First-principles data

With r²SCAN with spin–orbit coupling, we obtain for monoclinic KCl5 in Cm, monoclinic a valence-band spin-splitting energy of 0.00 meV and a spin splitting of the conduction band of 1 meV.

Calculations on tetragonal Cs3Hg2F7 in I4/mmm, tetragonal with r²SCAN with spin–orbit coupling yield a valence-band spin-splitting energy of 0.00 meV, a k-linear spin-splitting coefficient of the valence band of 0.00 eV Å, a spin splitting of the conduction band of 0.00 meV and a spin-splitting strength α in the conduction band of 0.00 eV Å.